Sn5SiGe4 in Cm by GFN1-xTB (tight binding) → ΔE_mix vs. Cm SnGe and Cm SnSi -27.54 meV/atom